Q: What does r2SCAN give for Er4Mg3Si2 (Cmmm)?
A: The enthalpy of formation is -0.41 eV per atom.

Task: estimate the r2SCAN result for AgS2O7 (C2/c).
Answer: enthalpy of formation -1.07 eV per atom